DFT results

Cu3Au-type Ir3Nb, r2SCAN-optimized geometry
functional: r2SCAN + Boltzmann transport with a constant relaxation time
remark: this method missed its lab check on Hall coefficients for a constant mean free path
ordinary RH (295 K, B → 0): 3.28 ×10⁻¹⁰ m³/C

bare AlN(10-10), surface Al atom (bonded to H and 3 N; 0.1 Å above the adsorbate-free surface's top heavy atom) beside reacted SiH4 (split into SiH3 (on N) and H (on Al)), coverage 1.08 per nm²
functional: r2SCAN ΔSCF on r2SCAN+rVV10 geometries
remark: its lab check passed, but had no case like this; its calibration, in a metal, may not carry over; other products may be lower
Al 2p3/2 XPS binding energy referred to the vacuum level of the surface before adsorption and calibrated to a single measured peak: 78.03 eV

InGaZnO4 (amorphous, quench rate = 270 K/ps), O atom (bonded to 1 Ga and 3 Zn at 1.89 to 2.14 Å), quenched, defect-free, sample ID 5
functional: LAK on r2SCAN geometries
remark: such values missed their lab check; a learned potential made the glass
¹⁷O quadrupolar coupling constant C_Q: -3.14 MHz

a free-standing (011) film of 8 cation layers cut from polar orthorhombic (Pca21) Hf0.5Zr0.5O2, polar axis c, Hf and Zr in alternate planes, at -3% biaxial strain, with 1 × (OH⁻ added on the positive face and H⁺ added on the negative face) per 35 Å² cell
functional: HSE06 on r2SCAN+rVV10 geometries
remark: not checked against measurements; sensitive to the arrangement of H
E_vac(P+ face) − E_vac(P− face): 1.09 eV

gaseous AuBr2, name: gold dibromide
functional: ωB97X-D3(BJ)
centre-to-ligand Au–Br distance: 2.325 Å
Br–Au–Br angle: 180 degrees

non-crystalline In–Ga–Zn oxide with [In]:[Ga]:[Zn] = 3:1:2, O atom (bonded to 3 In and 1 Zn at 2.06 to 2.17 Å), quenched, defect-free, sample ID 6
functional: r2SCAN with semicore states
remark: such values missed their lab check; a learned potential made the glass
¹⁷O quadrupolar coupling constant C_Q: 1.23 MHz

α-quartz silicon(IV) oxide, vacancy–As complex (VO–AsSi), total spin moment of 0 μB in the +1 charge state and 1 μB in the 0 charge state, with a metastable structure in the 0 charge state
functional: HISS
remark: one vibration describes it poorly; such values missed their lab check
Huang-Rhys parameter for charge state +1, from the relaxed geometry of charge state 0: 86
1D effective phonon energy ħΩ, charge +1, +1/0 CCD: 34 meV
1D effective phonon energy ħΩ, charge 0, +1/0 CCD: 18 meV
FWHM at 0 K of the luminescence from hole capture by a centre of charge 0: 0.54 eV

wurtzite CoO(0001) with 5.7 bridging OH per nm² (a model of native cobalt oxide), reaction OH* + aniline → NHPh* + H2O, 1.40 nm² periodic slab, gas held at 10 Pa
functional: transition-state theory on r2SCAN+rVV10
remark: this method missed its lab check on sticking probabilities; includes a rearrangement of the surface
Arrhenius activation energy Ea with the adsorbed state as initial state, T = 250 °C: 0.60 eV
log10 A (s⁻¹), reaction from the adsorbed state, 250 °C: 12.7
log10 of the rate constant from the adsorbed state in s⁻¹ at 250 °C: 7.0

Al (Fm-3m), Ru-Ru pair (Ru on Al's site), 108-site supercell, 4.83 Å apart, on lattice sites 4.88 Å apart, sharing 2 host neighbours
functional: r2SCAN meta-GGA
remark: this method missed its lab check on indium's pairs in Cu and Ag; the interaction reaches far, so further shells and periodic images may matter; may not be converged with the k-mesh
binding energy of the complex (positive if association is favoured): 0.086 eV

gas-phase dissociation n-C3F7OCH3⁺ (in loosely held pieces) → CH3OCFCF2CF3⁺ + F, parent molecule: heptafluoropropyl methyl ether
functional: ωB97M-V//ωB97X-D3(BJ)
remark: not checked against measurements
energy of dissociation at 0 K: 1.58 eV

F loss from SiCl2F2* to give SiCl2F* and F* on Si-terminated C49-TiSi2(021) (a axis shortest, b axis longest)
functional: rev-vdW-DF2
remark: not checked against measurements
surface reaction energy ΔE, each adsorbate in its own cell: -0.53 eV

the aqueous conversion of [Ga(C4H4O4)(H2O)5]⁺ (octahedral, singlet, ligand bound by 1 carboxyl O) to [Ga(C4H5O4)(OH)(H2O)4]⁺ (octahedral, singlet, ligand bound by 1 carboxyl O, protonated at carboxyl O), balanced by liquid water; ligand, in any protonation state: succinate
functional: ωB97M-V/SMD//B3LYP-D4 with 12 explicit outer waters and a learned potential's vibrations
remark: not checked against measurements; unsure by about 10 kJ/mol
standard Gibbs free energy change at 25 °C: 1.0 kJ mol⁻¹

Lu-doped wurtzite GaN with Lu on 16.7% of cation sites, fully relaxed, single Ga40Lu8N48 SQS, single domain
functional: r2SCAN+rVV10
remark: not checked against measurements
e33 piezoelectric coefficient: 1.26 C m⁻²
e31 piezoelectric coefficient: -0.52 C m⁻²
e15 piezoelectric coefficient: -0.30 C m⁻²
e31,f: -1.01 C m⁻²

a (001) superlattice of rock-salt MgO and CaO, 1 and 1 cation planes in turn, stress-free, space group P4/mmm
functional: DD-PBE0 on r2SCAN+rVV10 geometries
remark: not checked against measurements
calculated E_gap: 5.93 eV

gas-phase reaction SnMe3(hmds) → SnMe3 + hmds, hmds: bis(trimethylsilyl)amido
functional: PBE0-D3(BJ)
d_reactant(Sn-N), leaving ligand: 2.069 Å
cumulative Wiberg-Mayer bond order of the leaving ligand to the remaining fragment: 0.75
relaxed force constant of the cleaved bond, before cleavage: 237 N/m
Q_Bader(L), L = leaving ligand, reactant geometry: -0.59 e
De (frozen fragment geometries): 364 kJ mol⁻¹

N in place of O at the 180° domain wall on (100) in polar orthorhombic (Pca21) Hf0.5Zr0.5O2, with the tetragonal pattern kept and the polar layers in register, cations ordered in planes that alternate along c, charge -1, defect at (0.25, 0.25, 0.25) of the non-polar parent's cell, 4-fold O site, one defect per 51 Å² of wall, wall moving with oxygen staying in its cation tetrahedron
functional: r2SCAN on r2SCAN+rVV10 geometries
remark: not checked against measurements; the fixed cell favours places midway through a step; depends on the cell's width; uncorrected for its images' field, which can attract the wall
Eb (wall step through the defect, easier direction): 0.328 eV
energy barrier for the domain wall to step through the defect in the harder direction: 0.337 eV
highest overall energy barrier for domain-wall motion past the defect in the easier direction: 0.411 eV
overall activation energy for the domain wall to cross the defect, harder direction: 0.425 eV